Relaxed structures from a DFT study of interstitial H near the interface of SiO2 on Si0.5Ge0.5(001) strained to Si

They can include metastable forms and reference structures, such as a clean host or a free molecule. Learned potentials proposed many of the starting structures, and made any amorphous part.

A periodic cell (Ge44H7O69Si89, net moment 1 μB), relaxed in r2SCAN:
209
Lattice="10.8886 0 0 0 10.8886 0 0.5626 0.159 30.5215" pbc="T T T"
O 2.879 8.132 0.125
O 8.381 2.649 0.246
Si 4.424 4.051 0.573
Si 1.707 7.055 0.57
Si 3.944 9.303 0.604
Si 1.365 1.266 0.729
Si 7.594 7.35 0.693
Si 9.215 9.104 0.743
Si 7.288 1.515 0.75
Si 9.452 3.763 0.834
Si 2.774 5.257 1.739
Ge 5.689 8.199 1.84
Si 8.328 5.492 1.98
Ge 0.189 8.213 1.986
Si 2.837 10.867 2.013
Ge 5.743 2.774 2.054
Si 8.279 10.79 2.108
Ge 0.086 2.604 2.19
Ge 4.49 6.407 2.925
Ge 4.232 1.382 3.369
Si 1.53 4.066 3.387
Ge 9.718 6.788 3.425
Si 1.463 9.605 3.45
Si 7.047 4.143 3.463
Si 6.865 9.513 3.471
Ge 9.582 1.258 3.573
H 3.582 7.519 3.998
Si 2.883 2.758 4.787
Ge 0.182 5.403 4.848
Ge 5.58 5.395 4.817
Si 8.307 8.189 4.792
Si 8.323 2.766 4.864
Ge 0.114 10.833 4.944
Ge 5.537 10.886 4.87
Si 2.713 8.388 4.98
Ge 1.532 1.4 6.237
Si 4.172 4.095 6.231
Ge 6.947 6.843 6.21
Ge 6.953 1.402 6.252
Si 9.66 4.085 6.261
Ge 1.512 6.825 6.278
Si 9.593 9.492 6.283
Si 4.157 9.605 6.318
Si 8.279 5.426 7.615
Ge 0.149 2.766 7.677
Ge 5.566 2.787 7.658
Si 2.864 5.438 7.655
Ge 5.568 8.227 7.653
Ge 10.991 8.181 7.687
Si 2.824 10.922 7.691
Si 8.275 10.879 7.654
Ge 4.163 1.416 9.063
Ge 9.624 1.363 9.073
Si 1.535 4.104 9.069
Si 6.97 4.109 9.059
Ge 4.194 6.824 9.075
Ge 9.602 6.781 9.061
Si 1.494 9.546 9.065
Si 6.935 9.568 9.07
Si 8.271 8.191 10.424
Si 2.87 2.791 10.486
Si 8.292 2.77 10.476
Ge 5.594 5.431 10.482
Ge 11.011 5.402 10.463
Si 2.841 8.226 10.464
Ge 5.534 10.915 10.461
Ge 11.01 10.861 10.494
Si 9.581 9.5 11.835
Ge 1.547 1.378 11.87
Ge 6.902 1.421 11.885
Si 4.212 4.104 11.897
Si 9.648 4.08 11.893
Ge 1.524 6.796 11.855
Ge 6.986 6.83 11.89
Si 4.155 9.59 11.869
Ge 10.946 8.132 13.221
Ge 5.568 8.263 13.216
Si 8.204 10.824 13.188
Ge 11.052 2.743 13.279
Si 2.895 5.441 13.276
Si 8.329 5.429 13.298
Si 2.851 10.905 13.334
Ge 5.551 2.81 13.388
Ge 9.589 1.263 14.518
Ge 4.253 6.873 14.644
Si 1.446 9.457 14.564
Si 1.579 4.091 14.665
Si 6.901 9.555 14.684
Ge 4.162 1.407 14.836
Si 7.011 4.16 14.756
Ge 9.633 6.79 14.77
Si 10.924 10.733 15.869
Si 8.363 2.672 15.984
Si 2.789 8.188 15.983
Ge 11.116 5.396 16.106
Ge 5.806 5.723 16.127
Si 8.26 8.251 16.087
Si 3.013 3.008 16.226
Ge 5.604 10.897 16.194
O 1.079 0.902 16.565
Si 10.073 3.615 17.262
Si 7.306 1.172 17.433
Si 4.225 4.611 17.364
Si 1.824 6.591 17.4
Si 3.967 9.612 17.381
Si 9.434 9.763 17.382
Si 0.8 2.006 17.72
O 2.292 2.662 17.719
Ge 6.943 7.188 17.774
O 3.063 5.646 17.916
O 8.404 10.936 17.926
H 3.059 10.563 18.083
O 5.007 3.976 18.645
H 9.654 3.998 18.622
O 6.8 2.008 18.741
O 1.113 7.219 18.722
O 9.992 8.967 18.708
Si 5.34 8.551 18.894
O 11.218 1.188 19.036
Si 6.317 3.409 19.394
O 7.542 4.48 19.42
Si 10.637 7.67 19.45
O 9.6 6.412 19.458
Si 8.016 6.031 19.648
O 5.947 9.84 19.736
O 4.771 7.514 20.043
Si 10.936 1.219 20.623
O 5.851 3.116 20.897
O 11.048 8.123 20.947
O 9.347 1.158 20.988
O 0.682 2.591 21.16
O 7.758 6.334 21.236
Si 5.657 10.394 21.236
O 0.722 10.763 21.244
O 4.671 0.78 21.3
O 3.268 2.948 21.536
Si 4.58 7.653 21.651
Si 4.732 2.334 21.754
O 1.603 4.956 21.881
Si 10.957 9.428 21.897
O 7.06 10.871 21.854
O 3.053 7.257 22
Si 8.614 0.242 22.12
Si 1.787 3.338 22.063
O 4.952 9.182 22.061
O 9.38 9.706 22.165
O 5.534 6.649 22.476
Si 7.037 6.098 22.675
Si 2.342 6.053 22.812
O 7.032 4.535 23.126
O 5.241 2.515 23.284
O 0.829 9.15 23.286
O 8.751 0.972 23.546
O 1.501 2.832 23.569
O 3.481 5.215 23.601
O 1.351 6.663 23.925
O 7.723 6.955 23.866
Si 6.244 3.495 24.102
H 1.966 3.231 24.312
Si 0.692 8.039 24.45
O 10.04 7.739 24.738
Si 8.123 1.204 25.008
O 7.237 2.56 24.968
O 5.381 4.383 25.145
Si 3.949 5.115 25.134
Si 8.611 7.2 25.195
O 7.232 10.794 25.442
O 2.796 4.199 25.822
O 4.059 6.582 25.788
O 1.389 8.572 25.787
O 9.369 1.427 26.012
O 8.764 5.792 25.997
O 7.991 8.339 26.173
O 5.474 8.819 26.194
H 2.861 10.569 26.299
Si 6.922 9.532 26.422
O 0.808 2.682 26.648
Si 4.576 7.651 26.891
Si 2.184 9.42 26.909
Si 10.205 2.229 27.129
Si 2.087 3.548 27.119
O 9.4 3.597 27.474
Si 9.009 5.173 27.473
O 3.293 8.397 27.545
O 3.169 2.585 27.834
O 5.336 4.119 27.86
O 6.965 10.111 27.942
O 5.437 6.805 27.982
O 1.14 9.962 28.023
O 5.451 1.394 28.13
O 1.678 4.753 28.109
O 10.228 6.014 28.168
O 7.639 5.34 28.308
O 10.401 1.194 28.365
Si 4.653 2.764 28.451
Si 6.05 5.415 28.553
Si 6.19 0.208 28.967
Si 0.612 5.52 29.049
Si 11.101 10.787 29.056
O 10.002 9.781 29.701
O 1.403 6.736 29.769
H 7.875 7.258 29.784
O 5.094 10.23 29.799
O 7.248 0.92 29.953
O 4.595 2.992 30.05
O 10.931 4.461 30.119
O 5.762 5.329 30.151
O 1.085 0.375 30.322
H 2.518 2.408 30.34

A periodic cell (Ge44H7O69Si89, net moment 1 μB), relaxed in r2SCAN:
209
Lattice="10.8886 0 0 0 10.8886 0 0.5626 0.159 30.5215" pbc="T T T"
O 2.841 8.18 0.136
O 8.357 2.688 0.253
Si 1.262 1.341 0.599
Si 4.359 4.143 0.624
Si 1.67 7.101 0.573
Si 3.913 9.344 0.614
Si 7.415 7.359 0.741
Si 9.051 9.102 0.676
Si 7.263 1.558 0.759
Si 9.413 3.815 0.841
Si 2.801 0.131 1.861
Si 2.776 5.407 1.872
Ge 0.049 8.25 1.866
Ge 5.701 2.813 2.046
Si 8.282 5.529 1.991
Ge 5.57 8.249 1.969
Si 8.26 10.822 2.097
Ge 0.077 2.657 2.165
Si 1.232 9.848 3.107
Ge 4.238 6.707 3.316
Ge 4.202 1.396 3.353
Si 1.519 4.085 3.392
Ge 9.705 6.82 3.415
Ge 9.589 1.284 3.542
Si 7.026 4.158 3.471
Si 6.872 9.559 3.484
H 2.198 8.86 3.989
Si 2.884 2.771 4.788
Si 8.31 2.774 4.85
Ge 0.164 5.406 4.837
Si 8.299 8.195 4.794
Ge 5.578 5.405 4.851
Ge 0.117 10.843 4.91
Ge 5.52 10.896 4.867
Si 3.109 7.94 4.997
Ge 1.565 1.366 6.217
Ge 6.964 1.387 6.246
Ge 6.988 6.816 6.233
Si 4.196 4.071 6.251
Si 9.672 4.062 6.253
Ge 1.556 6.743 6.286
Si 4.231 9.499 6.294
Si 9.624 9.475 6.26
Si 8.317 5.399 7.626
Si 2.848 10.838 7.637
Si 8.305 10.857 7.641
Ge 0.176 2.732 7.662
Ge 5.591 2.759 7.667
Si 2.873 5.373 7.694
Ge 0.156 8.168 7.651
Ge 5.637 8.204 7.689
Ge 4.192 1.341 9.027
Ge 9.663 6.756 9.043
Ge 9.646 1.343 9.064
Si 1.558 4.038 9.094
Si 6.994 4.088 9.065
Ge 4.217 6.797 9.071
Si 1.521 9.519 9.06
Si 7 9.543 9.093
Si 8.334 8.158 10.427
Si 2.902 2.712 10.477
Si 8.318 2.748 10.476
Ge 5.616 5.409 10.485
Ge 11.047 5.369 10.466
Si 2.868 8.199 10.463
Ge 11.034 10.838 10.485
Ge 5.572 10.88 10.46
Si 9.622 9.473 11.841
Ge 1.573 1.335 11.879
Ge 6.929 1.398 11.884
Si 4.237 4.059 11.88
Si 9.674 4.056 11.894
Ge 1.555 6.768 11.856
Ge 7.021 6.804 11.883
Si 4.185 9.561 11.868
Ge 10.982 8.106 13.227
Ge 5.601 8.236 13.212
Si 8.233 10.798 13.183
Ge 11.082 2.719 13.277
Si 2.924 5.402 13.265
Si 8.355 5.405 13.301
Si 2.881 10.87 13.342
Ge 5.579 2.787 13.387
Ge 9.615 1.24 14.514
Ge 4.282 6.84 14.635
Si 1.476 9.427 14.575
Si 1.605 4.069 14.665
Si 6.929 9.533 14.682
Ge 4.188 1.387 14.833
Si 7.034 4.14 14.759
Ge 9.657 6.77 14.772
Si 10.95 10.713 15.868
Si 8.39 2.651 15.981
Si 2.819 8.154 15.983
Ge 11.143 5.378 16.107
Ge 5.83 5.704 16.132
Si 8.284 8.231 16.088
Si 3.039 2.987 16.226
Ge 5.633 10.881 16.189
O 1.099 0.886 16.564
Si 10.097 3.599 17.26
Si 7.332 1.156 17.435
Si 4.249 4.592 17.368
Si 1.847 6.569 17.411
Si 3.99 9.596 17.366
Si 9.458 9.746 17.38
Si 0.823 1.991 17.718
O 2.318 2.642 17.718
Ge 6.961 7.18 17.78
O 3.083 5.62 17.926
O 8.428 10.918 17.927
H 3.073 10.545 18.057
O 5.035 3.958 18.646
H 9.674 3.985 18.618
O 6.831 1.997 18.742
O 1.133 7.198 18.734
O 10.018 8.952 18.706
Si 5.355 8.552 18.892
O 0.351 1.176 19.036
Si 6.347 3.397 19.396
O 7.569 4.472 19.424
O 9.616 6.406 19.48
Si 10.658 7.661 19.459
Si 8.032 6.026 19.657
O 5.952 9.85 19.73
O 4.774 7.525 20.043
Si 10.947 1.228 20.621
O 5.882 3.109 20.901
O 9.355 1.175 20.977
O 11.061 8.133 20.954
O 0.693 2.606 21.145
O 7.754 6.332 21.242
Si 5.654 10.414 21.225
O 4.663 0.797 21.287
O 0.724 10.776 21.259
O 3.28 2.987 21.491
Si 4.574 7.676 21.648
Si 4.732 2.352 21.739
O 7.056 10.899 21.839
O 1.603 4.976 21.883
Si 10.951 9.44 21.9
Si 1.801 3.356 22.042
O 3.046 7.282 21.997
Si 8.611 0.262 22.105
O 4.946 9.206 22.053
O 9.37 9.721 22.148
O 5.529 6.679 22.479
Si 7.026 6.117 22.68
Si 2.338 6.079 22.812
O 6.999 4.559 23.142
O 5.208 2.539 23.279
O 0.799 9.166 23.303
O 8.747 0.995 23.532
O 1.541 2.829 23.545
O 3.484 5.251 23.603
O 1.345 6.685 23.926
O 7.718 6.976 23.868
Si 6.209 3.512 24.107
H 1.985 3.246 24.291
Si 0.676 8.052 24.463
O 10.03 7.736 24.768
Si 8.097 1.219 24.985
O 7.209 2.572 24.955
Si 3.925 5.136 25.143
O 5.347 4.381 25.169
Si 8.587 7.222 25.208
O 7.198 10.806 25.393
O 2.748 4.23 25.802
O 4.044 6.595 25.814
O 1.375 8.589 25.799
O 9.328 1.443 26.008
O 8.71 5.817 26.021
O 7.965 8.375 26.171
O 5.447 8.844 26.209
Si 6.894 9.568 26.405
H 2.813 10.599 26.352
O 0.772 2.687 26.627
Si 4.555 7.674 26.912
Si 2.148 9.432 26.94
Si 10.169 2.244 27.121
Si 2.044 3.564 27.095
O 9.378 3.621 27.477
Si 8.979 5.196 27.493
O 3.268 8.414 27.565
O 3.141 2.616 27.803
O 5.305 4.152 27.923
O 6.946 10.204 27.901
O 5.424 6.837 28.005
O 1.627 4.757 28.09
O 1.09 9.948 28.056
O 10.2 6.047 28.174
O 5.381 1.453 28.264
O 7.618 5.353 28.348
O 10.363 1.203 28.352
Si 4.572 2.827 28.519
Si 6.029 5.452 28.595
Si 6.181 0.237 28.987
Si 0.589 5.54 29.044
Si 11.007 10.773 29.053
O 9.865 9.77 29.634
O 1.431 6.726 29.754
H 7.649 7.264 29.843
O 5.144 10.178 29.799
O 7.255 0.933 29.967
H 2.216 2.423 30.052
O 4.386 3.135 30.105
O 10.893 4.504 30.125
O 5.735 5.384 30.196
O 0.928 0.341 30.373

A periodic cell (Ge44H7O69Si89, net moment 1 μB), relaxed in r2SCAN:
209
Lattice="10.8886 0 0 0 10.8886 0 0.5626 0.159 30.5215" pbc="T T T"
O 2.85 8.126 0.077
O 8.388 2.63 0.25
Si 3.948 9.274 0.529
Si 4.405 4.171 0.625
Si 1.681 7.07 0.581
Si 7.545 7.297 0.74
Si 9.142 9.088 0.737
Si 1.414 1.103 0.785
Si 7.273 1.521 0.762
Si 9.486 3.721 0.824
Si 2.795 5.396 1.868
Ge 5.645 8.198 1.878
Ge 5.727 2.817 2.036
Si 8.354 5.452 1.996
Ge 0.128 8.219 1.962
Si 8.271 10.802 2.112
Ge 0.166 2.578 2.163
Si 2.946 10.682 2.196
H 3.93 9.702 2.986
Ge 4.187 6.796 3.288
Ge 4.22 1.464 3.389
Si 1.52 4.093 3.397
Ge 9.701 6.791 3.436
Ge 9.601 1.276 3.542
Si 7.015 4.171 3.472
Si 1.389 9.512 3.507
Si 6.845 9.547 3.459
Si 2.871 2.803 4.811
Ge 5.537 5.453 4.818
Si 2.845 8.169 4.765
Si 8.28 8.198 4.786
Ge 5.522 0.031 4.862
Si 8.309 2.773 4.853
Ge 0.159 5.4 4.86
Ge 10.969 10.826 4.958
Ge 1.536 1.383 6.223
Ge 1.571 6.797 6.237
Ge 6.96 6.827 6.221
Si 4.142 9.523 6.21
Ge 6.969 1.384 6.251
Si 4.192 4.104 6.25
Si 9.654 4.067 6.261
Si 9.576 9.477 6.292
Si 8.29 5.411 7.621
Ge 0.14 8.165 7.643
Ge 5.564 8.222 7.629
Si 2.83 10.857 7.629
Ge 0.153 2.744 7.67
Ge 5.586 2.773 7.652
Si 2.866 5.418 7.672
Si 8.276 10.864 7.668
Ge 4.172 1.365 9.014
Ge 9.637 6.77 9.036
Si 1.499 9.531 9.048
Ge 9.63 1.352 9.075
Si 1.537 4.077 9.069
Si 6.976 4.099 9.063
Ge 4.199 6.821 9.068
Si 6.929 9.55 9.066
Si 8.29 8.173 10.401
Si 2.882 2.745 10.456
Si 8.299 2.76 10.477
Ge 5.598 5.425 10.477
Ge 11.023 5.387 10.46
Si 2.845 8.218 10.458
Ge 11.019 10.846 10.485
Ge 5.536 10.899 10.455
Ge 1.533 6.785 11.849
Si 9.589 9.484 11.823
Ge 1.558 1.358 11.863
Ge 6.906 1.408 11.878
Si 4.216 4.077 11.873
Si 9.656 4.07 11.891
Ge 7.002 6.818 11.877
Si 4.16 9.578 11.866
Ge 10.954 8.121 13.215
Ge 5.581 8.251 13.205
Si 8.213 10.81 13.178
Ge 11.066 2.731 13.27
Si 2.904 5.419 13.259
Si 8.337 5.42 13.295
Si 2.859 10.892 13.335
Ge 5.558 2.801 13.379
Ge 9.599 1.25 14.507
Ge 4.266 6.855 14.629
Si 1.454 9.444 14.563
Si 1.589 4.081 14.658
Si 6.91 9.544 14.678
Ge 4.171 1.399 14.83
Si 7.017 4.152 14.751
Ge 9.64 6.782 14.767
Si 10.932 10.725 15.866
Si 8.373 2.662 15.972
Si 2.804 8.172 15.974
Ge 11.127 5.388 16.1
Ge 5.815 5.716 16.126
Si 8.267 8.242 16.084
Si 3.023 3 16.221
Ge 5.615 10.891 16.186
O 1.083 0.894 16.565
Si 10.08 3.607 17.253
Si 7.316 1.168 17.428
Si 4.234 4.604 17.364
Si 1.833 6.583 17.398
Si 3.978 9.605 17.371
Si 9.44 9.757 17.377
Si 0.808 2.002 17.717
O 2.301 2.656 17.713
Ge 6.948 7.188 17.777
O 3.07 5.636 17.916
O 8.412 10.931 17.923
H 3.061 10.557 18.06
O 5.018 3.972 18.645
H 9.655 3.993 18.61
O 6.813 2.009 18.734
O 1.121 7.214 18.719
O 10.001 8.963 18.703
Si 5.348 8.559 18.898
O 11.233 1.192 19.041
Si 6.33 3.407 19.392
O 7.553 4.482 19.42
Si 10.647 7.669 19.448
O 9.608 6.412 19.462
Si 8.024 6.032 19.651
O 5.957 9.849 19.741
O 4.771 7.529 20.049
Si 10.949 1.23 20.628
O 5.87 3.115 20.897
O 11.055 8.13 20.944
O 9.358 1.175 20.989
O 0.698 2.602 21.162
O 7.765 6.336 21.24
Si 5.666 10.409 21.24
O 4.673 0.79 21.3
O 0.726 10.771 21.253
O 3.284 2.97 21.53
Si 4.585 7.669 21.657
Si 4.742 2.345 21.753
O 1.613 4.969 21.901
Si 10.954 9.434 21.895
O 7.065 10.9 21.859
O 3.059 7.274 22.014
Si 8.623 0.259 22.12
Si 1.802 3.349 22.066
O 4.963 9.197 22.068
O 9.375 9.715 22.151
O 5.541 6.665 22.478
Si 7.042 6.11 22.679
Si 2.352 6.069 22.83
O 7.029 4.549 23.135
O 5.247 2.524 23.285
O 0.807 9.152 23.294
O 8.784 0.985 23.549
O 1.526 2.829 23.569
O 3.497 5.237 23.616
O 1.362 6.678 23.945
O 7.728 6.967 23.871
Si 6.247 3.503 24.107
H 1.989 3.229 24.313
Si 0.685 8.049 24.465
O 10.04 7.73 24.771
Si 8.132 1.211 25.002
O 7.253 2.571 24.962
O 5.383 4.375 25.164
Si 3.954 5.116 25.151
Si 8.599 7.211 25.212
O 7.222 10.8 25.391
O 2.79 4.191 25.813
O 4.065 6.575 25.824
O 1.379 8.604 25.795
O 9.351 1.413 26.048
O 8.728 5.802 26.021
O 7.973 8.362 26.176
O 5.456 8.845 26.177
H 2.831 10.605 26.342
Si 6.904 9.562 26.397
O 0.786 2.687 26.653
Si 4.573 7.678 26.896
Si 2.167 9.439 26.931
Si 2.059 3.569 27.112
Si 10.192 2.226 27.157
O 9.384 3.599 27.492
Si 8.983 5.175 27.493
O 3.285 8.415 27.547
O 3.132 2.627 27.866
O 5.277 4.204 27.903
O 6.937 10.201 27.893
O 5.459 6.877 28.002
O 1.644 4.798 28.065
O 1.125 9.95 28.062
O 5.424 1.502 28.226
O 10.191 6.028 28.19
O 7.616 5.334 28.335
O 10.416 1.198 28.401
Si 4.593 2.858 28.513
Si 6.034 5.479 28.588
Si 6.163 0.252 28.96
Si 0.589 5.525 29.046
Si 11.067 10.76 29.091
O 9.935 9.757 29.69
O 5.059 10.221 29.722
O 1.383 6.718 29.791
H 7.821 7.228 29.829
O 7.227 0.899 29.983
O 4.463 3.165 30.097
O 10.929 4.43 30.091
O 5.754 5.428 30.192
H 2.721 2.047 30.328
O 1.018 0.283 30.411

A periodic cell (Ge44H7O69Si89, charge +1), relaxed in r2SCAN:
209
Lattice="10.8886 0 0 0 10.8886 0 0.5626 0.159 30.5215" pbc="T T T"
O 2.878 8.144 0.128
O 8.381 2.663 0.239
Si 4.414 4.067 0.566
Si 1.697 7.074 0.554
Si 3.933 9.325 0.591
Si 1.331 1.259 0.7
Si 7.288 1.532 0.736
Si 7.558 7.344 0.702
Si 9.178 9.106 0.722
Si 9.45 3.777 0.824
Si 2.766 5.297 1.765
Ge 5.682 8.257 1.854
Ge 5.736 2.786 2.043
Si 8.321 5.494 1.98
Ge 0.156 8.212 1.958
Si 2.827 10.887 1.99
Si 8.283 10.808 2.095
Ge 0.093 2.623 2.174
Ge 4.465 6.492 3.012
Ge 4.226 1.388 3.356
Si 1.532 4.067 3.393
Ge 9.714 6.789 3.42
Si 1.449 9.605 3.405
Si 7.048 4.14 3.465
Si 6.888 9.539 3.477
Ge 9.602 1.263 3.554
H 3.516 7.535 3.905
Si 2.887 2.757 4.785
Ge 0.165 5.391 4.84
Si 8.316 8.192 4.79
Si 8.324 2.757 4.863
Ge 5.601 5.393 4.859
Ge 0.123 10.832 4.944
Ge 5.542 10.901 4.858
Si 2.675 8.377 4.968
Ge 1.539 1.399 6.235
Si 4.172 4.082 6.24
Ge 6.976 6.85 6.228
Ge 6.956 1.4 6.256
Si 9.659 4.072 6.263
Ge 1.51 6.791 6.273
Si 9.6 9.492 6.281
Si 4.184 9.577 6.286
Si 8.292 5.417 7.625
Ge 0.151 2.757 7.681
Ge 5.575 2.783 7.665
Si 2.872 5.426 7.667
Ge 5.576 8.215 7.663
Ge 11.002 8.187 7.685
Si 2.823 10.896 7.669
Si 8.281 10.876 7.656
Ge 4.179 1.384 9.048
Ge 9.63 1.354 9.079
Si 1.54 4.088 9.074
Si 6.98 4.103 9.067
Ge 4.201 6.813 9.084
Ge 9.627 6.765 9.061
Si 1.506 9.539 9.068
Si 6.947 9.561 9.073
Si 8.289 8.179 10.419
Si 2.88 2.762 10.475
Si 8.3 2.762 10.482
Ge 5.604 5.422 10.49
Ge 11.027 5.389 10.474
Si 2.849 8.217 10.47
Ge 5.548 10.903 10.467
Ge 11.019 10.854 10.498
Si 9.591 9.488 11.836
Ge 1.556 1.368 11.875
Ge 6.911 1.415 11.89
Si 4.22 4.084 11.89
Si 9.657 4.07 11.899
Ge 1.534 6.789 11.862
Ge 7 6.822 11.891
Si 4.166 9.58 11.873
Ge 10.954 8.123 13.226
Ge 5.58 8.254 13.218
Si 8.213 10.814 13.188
Ge 11.062 2.735 13.284
Si 2.906 5.425 13.273
Si 8.339 5.422 13.303
Si 2.862 10.896 13.338
Ge 5.559 2.802 13.392
Ge 9.597 1.252 14.519
Ge 4.266 6.857 14.642
Si 1.456 9.448 14.567
Si 1.589 4.083 14.668
Si 6.913 9.547 14.687
Ge 4.172 1.399 14.839
Si 7.019 4.154 14.76
Ge 9.641 6.782 14.777
Si 10.934 10.726 15.873
Si 8.373 2.664 15.983
Si 2.801 8.175 15.979
Ge 11.127 5.388 16.109
Ge 5.818 5.717 16.133
Si 8.269 8.244 16.091
Si 3.023 3.001 16.23
Ge 5.614 10.89 16.194
O 1.086 0.903 16.557
Si 10.082 3.608 17.264
Si 7.315 1.167 17.437
Si 4.235 4.604 17.37
Si 1.832 6.585 17.405
Si 3.975 9.605 17.375
Si 9.445 9.757 17.387
Si 0.809 1.999 17.723
O 2.302 2.655 17.718
Ge 6.952 7.186 17.781
O 3.071 5.639 17.915
O 8.413 10.931 17.924
H 3.058 10.558 18.061
O 5.019 3.971 18.646
H 9.656 3.997 18.619
O 6.811 2.007 18.74
O 1.122 7.217 18.723
O 10.002 8.962 18.71
Si 5.345 8.553 18.897
O 11.226 1.175 19.032
Si 6.329 3.406 19.399
O 7.553 4.478 19.419
O 9.609 6.41 19.462
Si 10.647 7.667 19.458
Si 8.027 6.027 19.655
O 5.948 9.846 19.732
O 4.771 7.517 20.04
Si 10.943 1.219 20.622
O 5.864 3.114 20.901
O 9.353 1.16 20.985
O 11.056 8.126 20.952
O 0.69 2.597 21.143
O 7.762 6.333 21.24
Si 5.659 10.4 21.235
O 4.673 0.786 21.297
O 0.728 10.766 21.251
O 3.275 2.962 21.524
Si 4.579 7.659 21.649
Si 4.734 2.339 21.752
O 7.064 10.875 21.849
O 1.603 4.962 21.884
Si 10.962 9.432 21.902
O 3.052 7.264 21.998
Si 8.617 0.246 22.116
Si 1.791 3.342 22.052
O 4.953 9.187 22.057
O 9.384 9.71 22.166
O 5.533 6.654 22.471
Si 7.034 6.102 22.675
Si 2.344 6.06 22.812
O 7.025 4.541 23.132
O 5.234 2.521 23.285
O 0.825 9.152 23.296
O 8.753 0.979 23.543
O 1.506 2.826 23.555
O 3.489 5.224 23.598
O 1.363 6.668 23.936
O 7.715 6.96 23.869
Si 6.237 3.499 24.103
H 1.976 3.222 24.296
Si 0.689 8.039 24.455
O 10.039 7.726 24.743
Si 8.116 1.208 24.999
O 7.232 2.565 24.969
Si 3.946 5.118 25.132
O 5.376 4.38 25.157
Si 8.604 7.203 25.195
O 7.222 10.798 25.428
O 2.787 4.203 25.814
O 4.056 6.58 25.802
O 1.369 8.577 25.803
O 9.352 1.425 26.021
O 8.743 5.796 26.007
O 7.988 8.347 26.174
O 5.468 8.824 26.194
H 2.842 10.58 26.308
Si 6.917 9.538 26.408
O 0.794 2.682 26.644
Si 4.57 7.659 26.892
Si 2.174 9.425 26.915
Si 10.192 2.23 27.128
Si 2.073 3.552 27.102
O 9.395 3.602 27.489
Si 8.997 5.177 27.477
O 3.289 8.406 27.551
O 3.154 2.594 27.829
O 5.32 4.139 27.886
O 6.957 10.131 27.929
O 5.433 6.825 27.997
O 1.666 4.755 28.098
O 1.145 9.962 28.051
O 5.44 1.423 28.159
O 10.213 6.024 28.177
O 7.633 5.343 28.329
O 10.394 1.196 28.371
Si 4.626 2.785 28.457
Si 6.044 5.436 28.561
Si 6.19 0.221 28.956
Si 0.608 5.527 29.035
Si 11.071 10.777 29.055
O 9.96 9.76 29.678
O 1.413 6.737 29.758
H 7.809 7.257 29.799
O 5.099 10.238 29.794
O 7.25 0.921 29.954
O 4.528 3.027 30.063
O 10.94 4.481 30.128
O 5.755 5.353 30.17
H 2.465 2.356 30.256
O 1.003 0.344 30.372
